First-principles data

According to LDA, Mg,W-codoped polar orthorhombic HfO2 (Pca2₁) with 6.25% Mg and 6.25% W on the cation sites (stress-free, one quasi-random Hf28Mg2W2O64 cell) has a ⟨ε^S⟩, static relative permittivity of 22.0, an ε11^S (static, a = long axis) of 19.7, a strain-clamped static dielectric constant εbb of 24.1 and an εcc(0) at fixed strain, c being the polar axis of 22.2.
According to r2SCAN+rVV10, Sn-doped monoclinic Hf0.5Zr0.5O2 (P21/c) with 6.25% of cation sites substituted (clamped to the polar phase's (111) plane at -2% biaxial strain, in its own lowest orientation, one quasi-random Hf15Zr15Sn2O64 cell) (remark: not checked against measurements; the monoclinic phase is strongly distorted) has a ⟨ε^S⟩, static relative permittivity of 21.0, a static permittivity normal to the film at fixed strain, with its long axis at about 55° to the film's normal, its twofold axis at about 55° to the film's normal and the normal within its acute angle of 20.0, a direction-averaged optical permittivity of 4.69, a lowest principal clamped static permittivity ε^S of 15.3, an intermediate principal static dielectric constant at constant strain of 20.6 and a highest principal static relative permittivity at constant strain of 27.0.
According to GGA-PBEsol, anatase TiO2 with 3 V for Ti and 1 Li for Ti in 16 formula units (lowest arrangement found, stress-free, space group P1, the ideal anatase cell's axes a ≤ b, single domain at 0 K and fixed strain) (remark: the same calculation in r2SCAN+rVV10 missed its lab check; the cell is polar, so this may be a frozen ferroelectric's response) has an average static permittivity ⟨εs⟩ of 59.8, a zero-frequency relative permittivity along a of 69.9, a static permittivity in the b direction of 79.6 and a c-axis static κ of 29.8.
At the LDA level, (Mg, Mo) co-doped monoclinic ZrO2 (P21/c) with 6.25% Mg and 6.25% Mo on the cation sites (stress-free, one quasi-random Zr28Mg2Mo2O64 cell) shows a ⟨ε^S⟩, static relative permittivity of 21.1, a lowest principal clamped static permittivity ε^S of 16.9, an intermediate principal static dielectric constant at constant strain of 22.1 and a highest principal static relative permittivity at constant strain of 24.1.
According to r2SCAN+rVV10, (Mg, Nb) co-doped monoclinic ZrO2 (P21/c) with 6.25% Mg and 12.5% Nb on the cation sites (stress-free, one quasi-random Zr26Nb4Mg2O64 cell) has a ⟨ε^S⟩, static relative permittivity of 21.0, a lowest principal clamped static permittivity ε^S of 17.1, an intermediate principal static dielectric constant at constant strain of 22.0 and a highest principal static relative permittivity at constant strain of 24.0.
According to r²SCAN, (Sr, Ta) co-doped monoclinic Hf0.5Zr0.5O2 (P21/c) with 6.25% Sr and 12.5% Ta on the cation sites (stress-free, one quasi-random Hf13Zr13Ta4Sr2O64 cell) has a ⟨ε^S⟩, static relative permittivity of 20.5, a lowest principal clamped static permittivity ε^S of 16.3, an intermediate principal static dielectric constant at constant strain of 21.9 and a highest principal static relative permittivity at constant strain of 23.3.
According to LDA, Ba4Zr3O10 (Ruddlesden-Popper) ((001) film at 0% biaxial strain, space group Cmce, the ideal Ruddlesden-Popper cell's axes a ≤ b, single domain at 0 K and fixed strain) (remark: not checked against measurements; its symmetry isn't settled) has an average static permittivity ⟨εs⟩ of 42.0, a static relative permittivity along the film normal of 28.2, a zero-frequency relative permittivity along a of 49.0, a static permittivity in the b direction of 49.0 and a c-axis static κ of 28.2.
At the r2SCAN+rVV10 with PBEsol's Born charges and ε∞ level, a BaTiO3-based perovskite alloy with 2 Sr on the Ba sublattice and 2 Hf on the Ti sublattice per 8 formula units (one quasi-random cell, stress-free, space group Cm, pseudocubic axes a ≤ b ≤ c, single domain at 0 K and fixed strain) (remark: this method missed its lab check; the cell is polar, so this may be a frozen ferroelectric's response) shows an average static permittivity ⟨εs⟩ of 43.7, a zero-frequency relative permittivity along a of 50.6, a static permittivity in the b direction of 50.6 and a c-axis static κ of 29.9.